First-principles data

Calculations on Ni3Pt5Si8Ge8 (I4/mmm) with r2SCAN+rVV10 (remark: doubtful: it includes the strain energy of another functional's geometry) yield an E_mix (ref. NiSiGe and PtSiGe, both P4/mmm) of 14.04 meV atom⁻¹. Calculations on Ni3PtSi4Ge4 (I4/mmm) with HSE06 (remark: doubtful: it includes the strain energy of another functional's geometry) yield an E_mix (ref. NiSiGe and PtSiGe, both P4/mmm) of 7.762 meV atom⁻¹.